Simulation summary

1. tetragonal La3Ba (P4/mmm, No. 123): DFT-r2SCAN C_abs/V of a small sphere in water (400–700 nm) 20 μm²/μm³, C_abs/V of a small sphere in water (700–1350 nm) 4.2 μm²/μm³
2. cubic RuCrNb2 (Fm-3m, No. 225): DFT-r2SCAN average Bader volume of Nb 14.1 Å³, average Bader volume of Cr 13.3 Å³, average Bader volume of Ru 19.5 Å³
3. orthorhombic Zn5NbHf6 (Immm, No. 71): DFT-r2SCAN average Bader volume of Hf 16.7 Å³, average Bader volume of Nb 21.6 Å³, average Bader volume of Zn 19.2 Å³
4. hexagonal AuCsCl2 (P6_3/mmc, No. 194): r2SCAN+rVV10 formation energy per atom -1.2 eV per atom
5. trigonal NpMgPbO6 (P-31c, No. 163): DFT-HSE06 calculated minimum direct band gap 2.89 eV
6. trigonal AlCrGe (P3_212, No. 153): DFT-r2SCAN total magnetic moment per atom 0.0 μB/atom [observed: AlCrGe (TiSi2 type, orthorhombic, Fddd): saturation moment per atom = 0.138 μB (5 K, Arrott plot)]
7. cubic W5Sr3N12 (Ia-3d, No. 230): DFT-r2SCAN formation energy relative to the convex hull 6 meV atom⁻¹, cohesive energy E_c 5.93 eV per atom, density ρ 8.06 g cm⁻³, formation energy per atom including spin-orbit coupling -0.777 eV per atom
8. tetragonal ZnRhNiZr (I-4m2, No. 119): DFT-r2SCAN (remark: metallic, and in good metals electrons carry most of the heat) ratio of bulk to shear moduli (K/G) 2.93, longitudinal wave speed c_L 5.29 km/s, transverse elastic wave velocity v_t 2.56 km/s, v_m 2.88 km/s, characteristic Debye temperature Θ 350 K, glass limit of κ_lat 0.97 W/mK
9. YbMg2FeH8 (P-3m1): DFT-r2SCAN volume per atom 9 Å^3/atom
10. hexagonal Cr3RbF9 (P6/mmm, No. 191): r2SCAN+U plasma frequency 1.91 eV, r.m.s. Fermi speed 4.50 ×10⁵ m/s, bulk resistivity × electron mean free path 60.5 ×10⁻¹⁶ Ω m², ħω_p,min 0.32 eV, maximum Drude plasma frequency 3.28 eV, ρ_0λ along the best axis 20.6 ×10⁻¹⁶ Ω m²
11. hexagonal Ga3Ho (P6_3/mmc, No. 194): DFT-r2SCAN L* value 86, CIELAB a* 1, CIELAB b* -1, C*_ab 1
12. K3GdNb2O8 (P-3m1): DFT-r2SCAN average Bader volume of K 20.0 Å³, average Bader volume of Gd 14.6 Å³, average Bader volume of Nb 11.7 Å³, average Bader volume of O 18.9 Å³
13. monoclinic C7H3NO4Pb (P2_1/c, No. 14): r2SCAN+rVV10 hole density-of-states effective mass 5.6 m_e, effective density of states at the valence band edge at room temperature 3.4e+20 cm^-3, VB1–VB2 splitting 0.00 eV
14. Hf2Mn3Si (C2/m): DFT-r2SCAN DOS(E_F) 0.67 per eV per atom
15. Rb2BiPuO6 (Fm-3m): DFT-r2SCAN Pu–O nearest-neighbor distance 2.02 Å, Bi–O nearest-neighbor distance 2.33 Å, Rb–O nearest-neighbor distance 3.07 Å
16. AgBi2O4 (P4/ncc): DFT-HSE06 calculated VBM–CBM gap 1.8 eV